Computed values

Crystal  Space group  Case  Functional  Result
triclinic Ge2PdPt3Si2  P1  2 + 2 superlattice  DFT (PBEsol)  average distance from Ge to its 8 nearest neighbors 2.680 Å
monoclinic GePtSiTi  Pm  1 + 1 superlattice  DFT (PBEsol)  average distance from Ge to its 8 nearest neighbors 2.617 Å; average distance from Si to its 8 nearest neighbors 2.610 Å